| compound | space group | system | functional | result |
|---|---|---|---|---|
| monoclinic TaMoAs₂I₂ | Cm | uniaxial [010] strain of -1% | PBE+D3(BJ) | lattice constant a 12.89 Å; b-axis length 3.454 Å; c-axis lattice parameter 6.067 Å; density ρ 8.475 g/cc; average nearest-neighbor distance 2.623 Å; shortest Mo nearest-neighbour distance 2.547 Å |
| rhombohedral MgZnSn₂O₆ | R3 | - | GGA-PBEsol | lattice constant a 5.293 Å; c-axis lattice parameter 14.10 Å; density ρ 6.161 g/cc; average nearest-neighbor distance 2.038 Å; shortest Mg nearest-neighbour distance 2.055 Å; distance from magnesium to the furthest atom in its first coordination sphere 2.183 Å |